{"formula": "NH2 adsorbed on Mo(111)", "xc": "RPBE//rev-vdW-DF2", "remark": "the same calculation in rev-vdW-DF2 missed its lab check", "reaction energy of formation from gaseous NH₃ and gaseous H₂ [eV]": -0.76}
{"formula": "Ru(C5H7O2)(CO) adsorbed on ruthenium (101̄5)", "case": "acac: acetylacetonate", "xc": "optB88-vdW//rev-vdW-DF2", "remark": "the same calculation in rev-vdW-DF2 missed its lab check", "formation energy w.r.t. Ru(s) + CH₄(g) + H₂O(g) + H₂(g) [eV]": 3.92}
{"formula": "Ni(cyclo[CCHCHCHCH]) adsorbed on Ni/Si-terminated NiSi(111)", "xc": "r2SCAN+rVV10//rev-vdW-DF2", "remark": "the same calculation in rev-vdW-DF2 missed its lab check", "formation energy relative to Ni(s), CH₄(g) and H₂(g) [eV]": 5.05}
{"formula": "near-interfacial O_i defect in an a-Al₂O₃/a-InGa₃Zn₂O₈ stack", "case": "0.9 Å into the amorphous InGa3Zn2O8 from interface 2, bonded to 1 Al + 1 Ga + 1 O at charge +2, bonded to 1 Ga + 1 In + 1 Zn at charge -2, Fermi level at the VBM of amorphous InGa3Zn2O8, against O2 molecules", "xc": "DFT-r2SCAN", "remark": "one site in one model; not checked against measurements", "formation energy (q = +1) [eV]": 0.94, "formation energy (q = 0) [eV]": 0.88}
{"formula": "an O vacancy in amorphous In-Ga-Zn oxide (In:Ga:Zn = 1:3:6)", "case": "mean over sites, Fermi level at the conduction band minimum, against ½O2", "xc": "DFT-r2SCAN", "remark": "a learned potential made the glass; not checked against measurements; some of its traps are shallow in r2SCAN, and may ionise in a larger cell", "defect formation energy, q = 0 [eV]": 3.81}
{"formula": "CCHCHCHCCHCHC on I-precovered Rh(111) (3.0 I/nm²)", "case": "1.01 nm² surface supercell", "xc": "optB88-vdW//rev-vdW-DF2", "remark": "the same calculation in rev-vdW-DF2 missed its lab check on clean surfaces", "reaction energy of formation from gaseous CH₄ and gaseous H₂ [eV]": 8.44, "change in adsorbate binding energy from the clean surface (positive = weakened, negative = strengthened) [eV]": 0.78}
{"formula": "BC adsorbed on Ir(111)", "xc": "optB88-vdW//rev-vdW-DF2", "remark": "the same calculation in rev-vdW-DF2 missed its lab check", "E_form (ref. BH₃(g), CH₄(g), H₂(g)) [eV]": 0.50}
{"formula": "Ti(CH3)Cl adsorbed on Si-terminated C49-TiSi2(021) (axes a < c < b)", "xc": "r2SCAN+rVV10//rev-vdW-DF2", "remark": "the same calculation in rev-vdW-DF2 missed its lab check", "formation energy w.r.t. Ti(s) + CH₄(g) + HCl(g) + H₂(g) [eV]": -2.38}
{"formula": "CH₃CO on Co/Si-terminated CoSi₂(110)", "xc": "rev-vdW-DF2", "remark": "this method missed its lab check", "E_form (ref. CH₄(g), H₂O(g), H₂(g)) [eV]": 1.46}
{"formula": "surface-bound Mo(H₂O)(NH) on (001)-oriented, Mo/N-terminated beta-phase Mo₂N", "xc": "optB88-vdW//rev-vdW-DF2", "remark": "the same calculation in rev-vdW-DF2 missed its lab check", "formation energy w.r.t. Mo(s) + NH₃(g) + H₂O(g) + H₂(g) [eV]": -0.16}
{"formula": "interstitial O in amorphous In-Zn oxide (In:Zn = 2:1)", "case": "at a site where it rests at charge 0 as a peroxide ion, with O bonded to In at 2.07 Å, In at 2.37 Å, and O bonded to Zn at 2.02 Å, In at 2.26 Å, In at 2.28 Å, Fermi level at the conduction band minimum, against ½O2", "xc": "DD-PBE0", "remark": "a learned potential made the glass; not checked against measurements, and a related check on crystals missed; one site in one model; includes a lasting rearrangement of the glass", "defect formation energy, q = -2 [eV]": -1.16}
{"formula": "interstitial N₂ in a-InGaZnO with In:Ga:Zn = 4:1:1", "case": "adjacent to a void, where the charge 0 state is an N₂ molecule with one N bound to In (2.43 Å) and one bound to no metal, Fermi energy at the conduction band edge, relative to gaseous N₂", "xc": "DFT-HSE06", "remark": "a learned potential made the glass; not checked against measurements; without dispersion; one site in one model", "defect formation energy, q = 0 [eV]": 1.47}
{"formula": "Cl occupying the oxygen site in a-InGaZnO₄", "case": "on the oxygen site formerly bound to zinc at 1.97 Å, gallium at 2.01 Å and indium at 2.11 and 2.54 Å, Fermi energy at the conduction band edge, with respect to ½Cl₂ and ½O₂", "xc": "DD-PBE0", "remark": "a learned potential made the glass; not checked against measurements; one site in one model; includes a lasting rearrangement of the glass", "defect formation energy, q = -1 [eV]": 2.81}
{"formula": "Hf(CH₃)₂/HfSi(210) (Si termination, lattice parameters b < c < a)", "xc": "r2SCAN+rVV10//rev-vdW-DF2", "remark": "the same calculation in rev-vdW-DF2 missed its lab check", "formation energy relative to Hf(s), CH₄(g) and H₂(g) [eV]": 0.34}
{"formula": "O-vacancy defect near the interface of an amorphous Al₂O₃ film on amorphous SiO₂", "case": "in a-Al₂O₃ 5.2 Å from interface 1, at a site bound to 4 Al, Fermi energy at the a-Al₂O₃ valence-band edge, against the isolated O₂ molecule", "xc": "HISS", "remark": "one site in one model; includes a wider rearrangement of the stack; not converged with the cell's size; not checked against measurements", "formation energy (q = +1) [eV]": 2.82}
{"formula": "one added water molecule (whole or as two hydroxyls) in amorphous In-Ga oxide (In:Ga = 3:1)", "case": "at a site beside a void where it rests at charge 0 as two hydroxyls, with O bonded to Ga at 1.97 Å, In at 2.23 Å, In at 2.63 Å, and O bonded to Ga at 1.91 Å, In at 2.28 Å, Fermi level at the conduction band minimum, against water vapour", "xc": "DFT-HSE06", "remark": "a learned potential made the glass; not checked against measurements, and a related check on crystals missed; without dispersion; one site in one model", "defect formation energy, q = 0 [eV]": -0.89}
{"formula": "O interstitial in amorphous In-Ga-Zn-O (In:Ga:Zn = 2:1:2)", "case": "at a site where it rests at charge 0 as a peroxide ion, with O bonded to Zn at 1.99 Å, Zn at 2.05 Å, and O bonded to Ga at 2.10 Å, In at 2.24 Å, Zn at 2.25 Å, Fermi level at the conduction band minimum, against ½O2", "xc": "DFT-r2SCAN", "remark": "a learned potential made the glass; not checked against measurements, and a related check on crystals missed; one site in one model", "defect formation energy, q = 0 [eV]": 0.64, "defect formation energy, q = -2 [eV]": -0.49}
{"formula": "CH₃C(C)C/Ni(111)", "xc": "optB88-vdW//rev-vdW-DF2", "remark": "the same calculation in rev-vdW-DF2 missed its lab check", "reaction energy of formation from gaseous CH₄ and gaseous H₂ [eV]": 4.64}
{"formula": "Ta(CH₃OH)(CH₃O)₂N adsorbed on the N termination of epsilon-TaN(101̄1)", "xc": "optB88-vdW//rev-vdW-DF2", "remark": "the same calculation in rev-vdW-DF2 missed its lab check", "E_f [Ta(s)/CH₄(g)/H₂O(g)/NH₃(g)/H₂(g) references] [eV]": -3.14}
{"formula": "O_i in amorphous In₂O₃", "case": "at a site where it rests at charge 0 as a peroxide ion, with O bonded to In at 2.15 Å, In at 2.40 Å, and O bonded to In at 2.20 Å, In at 2.23 Å, In at 2.26 Å, Fermi level at the conduction band minimum, against ½O2", "xc": "DFT-HSE06", "remark": "a learned potential made the glass; not checked against measurements, and a related check on crystals missed; one site in one model", "defect formation energy, q = 0 [eV]": 0.99, "defect formation energy, q = -2 [eV]": 0.21}
{"formula": "Co(CH3C(O)CHC(CH2)O) adsorbed on Co/Si-terminated CoSi(100)", "xc": "optB88-vdW//rev-vdW-DF2", "remark": "the same calculation in rev-vdW-DF2 missed its lab check", "formation energy w.r.t. Co(s) + CH₄(g) + H₂O(g) + H₂(g) [eV]": 4.44}
{"formula": "surface vacancy on fcc Cu(331)", "case": "unreconstructed surface", "xc": "RPBE", "remark": "not checked against measurements", "E_form vs. bulk [eV]": 0.24}
{"formula": "SiCl2N(C(CH3)(NCH3))(CH3) adsorbed on Si-terminated IrSi(011) (axes b < a < c)", "xc": "RPBE//rev-vdW-DF2", "remark": "the same calculation in rev-vdW-DF2 missed its lab check; some starts fell apart, so it may be short-lived", "formation energy with gas-phase CH₄, NH₃, SiH₄, HCl and H₂ molecules as reference [eV]": 2.43}
{"formula": "PF on Al/Ni-terminated NiAl(110)", "xc": "r2SCAN+rVV10//rev-vdW-DF2", "remark": "the same calculation in rev-vdW-DF2 missed its lab check", "E_form (ref. HF(g), PH₃(g), H₂(g)) [eV]": -1.57}